First-principles data

DFT-HSE06 gives a (1 0 0)-oriented surface of HfPd5Cu2 (#139) (4.0 Å thick film) a WF of 4.7 eV.
DFT-r2SCAN gives the (110) surface of V3Mo (Fm-3m) (8.5 Å film) a WF of 4.7 eV.
HSEsol predicts that a (10-10) slab of Ba7Sr4Ca (~12 Å thick, indexed on the ordered crystal's axes, outermost Ba replaced by Rb) has a WF of 2.2 eV.
DFT-r2SCAN predicts that a (110) film of MgTi2Mo (about 9 Å thick (on the ordered crystal's own axes), with Cd for the outermost Mg) has a WF of 4.4 eV.